Simulation summary

We ran DFT (r2SCAN) on Mo13V2 in No. 2 and found that its formation energy is -0.07 eV per atom.
When Ca2CoTeO6 in P21/c is calculated with r2SCAN+U, the formation energy is -2.25 eV per atom.
When the Ti2Si (111) surface in No. 140 is calculated with DFT (LDA), the vacuum work function is 4.16 eV.
We ran DFT (r2SCAN) on Ho2Ni2Al in Immm and found that its volumetric mass density is 8.66 g/cc, its energy above the convex hull of competing phases is -10 meV per atom and its total DOS at the Fermi energy is 0.55 per eV per atom.
When interstitial F in galena (PbS) in Fm-3m is calculated with the study of a defect (r2SCAN+rVV10, against HSE06's band edges), the defect formation energy at mid-gap under the most favorable growth conditions is 0.50 eV and the interstitial formation energy at mid-gap (elemental reference) is -2.71 eV.
We ran DFT (r2SCAN) on Nb4Ba4O11 in No. 123 and found that its formation energy is -2.94 eV per atom.
We ran r2SCANh on a neutral Se-site vacancy (V_Se) in AlCdSbSe in No. 160 (μ_Se at the Se-rich limit) and found that its energy of formation is 3.54 eV.
When K2Ga4O7 in C2/c is calculated with an optimally tuned hybrid (PBE-based), the tuned short-range exact-exchange admixture is 29.4 % and the Wannier function spread (tuning orbital) is 1.05 Å².